{"formula": "AlBNP", "sg": "Pmc21", "case": "V_Al⁰, 64-atom simulation cell, with respect to the elemental phases", "xc": "LDA", "remark": "doubtful: it includes the strain energy of another functional's geometry", "defect formation energy [eV]": 4.41}
{"formula": "Fe3Ni5", "sg": "Cmmm", "xc": "optB88-vdW", "net moment [μB/atom]": 1.37}
{"formula": "Sc2IrCoGa4(0 1 0) surface", "sg": "Amm2", "case": "d_slab = 4.1 Å", "xc": "PBEsol", "surface energy [J/m2]": 1.73}
{"formula": "V5MoMn4(1 1 0) surface", "sg": "P4/mmm", "case": "d_slab = 8.1 Å", "xc": "r2SCAN", "surface energy [J/m2]": 3.20}